Simulation summary

Q: What does HSE06 on r2SCAN geometries give for an O atom (bonded to 1 Ga and 2 Zn at 1.85 to 1.93 Å) in amorphous InGaZnO4 (cooled at 3 K/ps) (defect-free, quenched sample 2) (remark: such values missed their lab check; a learned potential made the glass)?
A: The ¹⁷O C_Q is 4.13 MHz.